Computed values

Task: estimate the vdW-DF-C09 result for Zr2Cr2CN3 (Imm2) (no spin) (remark: doubtful: it includes the strain energy of another functional's geometry).
Answer: energy difference ΔE relative to the ferromagnetically initialised solution 7.64 meV per Cr atom

Task: estimate the rev-vdW-DF2 result for tetragonal Sb2CrO2S3 (I4/mmm) (spin-unpolarized) (remark: doubtful: it includes the strain energy of another functional's geometry).
Answer: energy difference ΔE relative to the ferromagnetically initialised solution 777.2 meV per Cr atom